Computed values

A Si-on-Ir substitution (Si$_{\mathrm{Ir}}$) in A15 Nb$_3$Ir (25% Si-doped) was studied in MN12-SX, where its density of states within about 0.4 eV of the Fermi level equals 0.605 states/eV per atom.
Within r2SCAN+SOC, Sr substituting for Sc in AlB2-type ScB2 (P6/mmm) (12.5% Sr) is found to have a density of states within about 0.4 eV of the Fermi level of 0.283 states/eV per atom.
A15 Cr$_3$Si was studied in HLE17, where its density of states within about 0.4 eV of the Fermi level equals 0.772 states/eV per atom.
TiAg$_3$Zn$_{12}$ (P4/mmm) was studied in r2SCAN, where its density of states within about 0.4 eV of the Fermi level equals 0.275 states/eV per atom.